| Crystal | System | Method | Remark | net growth per cycle of ruthenium at a deposition temperature of 400 °C [atoms/nm²] |
|---|---|---|---|---|
| thermal Ru ALD on a Ru(0001) substrate with CpRuMe(CO)2 as the precursor and HI followed by H2 as co-reactants | doses: 10 Pa for 2 s then 100 Pa for 10 s then 100 Pa for 10 s, with 5 s purges | a mean-field microkinetic model on optB88-vdW//rev-vdW-DF2 (worse than guessing on published processes) | this model missed its lab check; the model has no sink for the precursor's carbon, so any that stays limits growth; self-limited growth, with solid C favoured | 0.38 |